Y2FeB (R3m) was studied in r²SCAN+rVV10, where its interband ε2 (0.5 eV) equals 56, its interband ε2 (0.75 eV) equals 34, its interband ε2 (1 eV) equals 40, its interband ε2 (1.25 eV) equals 28, its interband ε2 (1.5 eV) equals 27 and its interband ε2 (2 eV) equals 19.
Sr2Ag6ZnIn (C2/m) was studied in r2SCAN meta-GGA, where its interband ε2 (0.5 eV) equals 93, its interband ε2 (0.75 eV) equals 58, its interband ε2 (1 eV) equals 34, its interband ε2 (1.25 eV) equals 23, its interband ε2 (1.5 eV) equals 17 and its interband ε2 (2 eV) equals 12.
Sr3Pt2Sb4 (C2/m) was studied in r²SCAN+rVV10, where its interband ε2 (0.5 eV) equals 49, its interband ε2 (0.75 eV) equals 34, its interband ε2 (1 eV) equals 27, its interband ε2 (1.25 eV) equals 19, its interband ε2 (1.5 eV) equals 16 and its interband ε2 (2 eV) equals 11.
Within r2SCAN meta-GGA, UPb3 (Pm-3m) is found to have an interband ε2 (0.5 eV) of 114, an interband ε2 (0.75 eV) of 65, an interband ε2 (1 eV) of 52, an interband ε2 (1.25 eV) of 36, an interband ε2 (1.5 eV) of 33 and an interband ε2 (2 eV) of 23.
Y3Ag (P4/mmm) was studied in r2SCAN meta-GGA, where its interband ε2 (0.5 eV) equals 42, its interband ε2 (0.75 eV) equals 28, its interband ε2 (1 eV) equals 27, its interband ε2 (1.25 eV) equals 22, its interband ε2 (1.5 eV) equals 18 and its interband ε2 (2 eV) equals 13.
TbFe4Al8 (I4/mmm) was studied in r2SCAN meta-GGA, where its interband ε2 (0.5 eV) equals 57, its interband ε2 (0.75 eV) equals 37, its interband ε2 (1 eV) equals 32, its interband ε2 (1.25 eV) equals 27, its interband ε2 (1.5 eV) equals 22 and its interband ε2 (2 eV) equals 17.
Ba2AgZn (P4/mmm) was studied in r2SCAN meta-GGA, where its interband ε2 (3 eV) equals 7.0 and its interband ε2 (5 eV) equals 3.5.
ScZrRhCu (F-43m) was studied in r2SCAN meta-GGA, where its interband ε2 (3 eV) equals 11 and its interband ε2 (5 eV) equals 14.
Within r2SCAN meta-GGA, LaScPt2 (Amm2) is found to have an interband ε2 (3 eV) of 13 and an interband ε2 (5 eV) of 9.7.
YMg5Ag6 (P2/m) was studied in r2SCAN meta-GGA, where its interband ε2 (3 eV) equals 5.6 and its interband ε2 (5 eV) equals 3.7.
Within r2SCAN meta-GGA, AgAu5Zn4 (P4/mmm) is found to have an interband ε2 (3 eV) of 8.4 and an interband ε2 (5 eV) of 3.7.
TaRh4In3 (P4/mmm) was studied in r2SCAN meta-GGA, where its interband ε2 (3 eV) equals 12 and its interband ε2 (5 eV) equals 10.
Within r2SCAN meta-GGA, La2ScPt4Sn3 (P-4m2) is found to have an interband ε2 (0.5 eV) of 73, an interband ε2 (0.75 eV) of 47, an interband ε2 (1 eV) of 23, an interband ε2 (1.25 eV) of 20, an interband ε2 (1.5 eV) of 16 and an interband ε2 (2 eV) of 13.
Within r2SCAN meta-GGA, Ba2Zn3In4Al (P-4m2) is found to have an interband ε2 (0.5 eV) of 56, an interband ε2 (0.75 eV) of 23, an interband ε2 (1 eV) of 15, an interband ε2 (1.25 eV) of 15, an interband ε2 (1.5 eV) of 20 and an interband ε2 (2 eV) of 20.
Within r2SCAN meta-GGA, LaPd4Sb (Cmmm) is found to have an interband ε2 (0.5 eV) of 47, an interband ε2 (0.75 eV) of 44, an interband ε2 (1 eV) of 31, an interband ε2 (1.25 eV) of 29, an interband ε2 (1.5 eV) of 23 and an interband ε2 (2 eV) of 14.
Ta5Ru6Pd (Immm) was studied in r2SCAN meta-GGA, where its interband ε2 (0.5 eV) equals 53, its interband ε2 (0.75 eV) equals 37, its interband ε2 (1 eV) equals 26, its interband ε2 (1.25 eV) equals 27, its interband ε2 (1.5 eV) equals 27 and its interband ε2 (2 eV) equals 31.
Within r2SCAN meta-GGA, CoNiZnSn (F-43m) is found to have an interband ε2 (3 eV) of 10 and an interband ε2 (5 eV) of 9.5.
LaNiSb2 (P4/nmm) was studied in r2SCAN meta-GGA, where its interband ε2 (0.5 eV) equals 77, its interband ε2 (0.75 eV) equals 45, its interband ε2 (1 eV) equals 26, its interband ε2 (1.25 eV) equals 15, its interband ε2 (1.5 eV) equals 12 and its interband ε2 (2 eV) equals 12.
BaIrIn6 (P4/mmm) was studied in r2SCAN meta-GGA, where its interband ε2 (0.5 eV) equals 60, its interband ε2 (0.75 eV) equals 48, its interband ε2 (1 eV) equals 30, its interband ε2 (1.25 eV) equals 25, its interband ε2 (1.5 eV) equals 18 and its interband ε2 (2 eV) equals 20.
FeCo3 (Pm-3m) was studied in r2SCAN meta-GGA, where its interband ε2 (3 eV) equals 14 and its interband ε2 (5 eV) equals 4.6.
Within r2SCAN meta-GGA, Nb2V3Cr (R-3m) is found to have an interband ε2 (3 eV) of 19 and an interband ε2 (5 eV) of 13.
Hf4SnSi (P4/mcc) was studied in r2SCAN meta-GGA, where its interband ε2 (0.5 eV) equals 43, its interband ε2 (0.75 eV) equals 32, its interband ε2 (1 eV) equals 26, its interband ε2 (1.25 eV) equals 24, its interband ε2 (1.5 eV) equals 20 and its interband ε2 (2 eV) equals 17.
Within r2SCAN meta-GGA, Y2Rh3PtSi4 (P-4m2) is found to have an interband ε2 (0.5 eV) of 73, an interband ε2 (0.75 eV) of 59, an interband ε2 (1 eV) of 38, an interband ε2 (1.25 eV) of 24, an interband ε2 (1.5 eV) of 17 and an interband ε2 (2 eV) of 13.
PdIn3Sn (C2/m) was studied in r2SCAN meta-GGA, where its interband ε2 (0.5 eV) equals 117, its interband ε2 (0.75 eV) equals 79, its interband ε2 (1 eV) equals 56, its interband ε2 (1.25 eV) equals 42, its interband ε2 (1.5 eV) equals 36 and its interband ε2 (2 eV) equals 24.
BaRhCuSb2 (P4/nmm) was studied in r2SCAN meta-GGA, where its interband ε2 (3 eV) equals 8.4 and its interband ε2 (5 eV) equals 8.5.
LiIrGe (P4/nmm) was studied in r2SCAN meta-GGA, where its interband ε2 (0.5 eV) equals 0.69, its interband ε2 (0.75 eV) equals 2.1, its interband ε2 (1 eV) equals 6.9, its interband ε2 (1.25 eV) equals 9.7, its interband ε2 (1.5 eV) equals 11 and its interband ε2 (2 eV) equals 16.
ScTa2C2 (C2/c) was studied in r2SCAN meta-GGA, where its interband ε2 (0.5 eV) equals 54, its interband ε2 (0.75 eV) equals 53, its interband ε2 (1 eV) equals 33, its interband ε2 (1.25 eV) equals 23, its interband ε2 (1.5 eV) equals 20 and its interband ε2 (2 eV) equals 16.
B2 PuRu was studied in r2SCAN meta-GGA, where its interband ε2 (3 eV) equals 22 and its interband ε2 (5 eV) equals 12.
Within r2SCAN meta-GGA, W2CuP3 (C2/m) is found to have an interband ε2 (3 eV) of 15 and an interband ε2 (5 eV) of 13.
W2Mo (P-3m1) was studied in r2SCAN meta-GGA, where its interband ε2 (0.5 eV) equals 16, its interband ε2 (0.75 eV) equals 26, its interband ε2 (1 eV) equals 21, its interband ε2 (1.25 eV) equals 18, its interband ε2 (1.5 eV) equals 20 and its interband ε2 (2 eV) equals 28.
Within r2SCAN meta-GGA, ScZr2Ni3 (P4/mmm) is found to have an interband ε2 (3 eV) of 14 and an interband ε2 (5 eV) of 12.
Within r2SCAN meta-GGA, Ba3Sr2In4 (P-3m1) is found to have an interband ε2 (0.5 eV) of 58, an interband ε2 (0.75 eV) of 35, an interband ε2 (1 eV) of 25, an interband ε2 (1.25 eV) of 25, an interband ε2 (1.5 eV) of 20 and an interband ε2 (2 eV) of 15.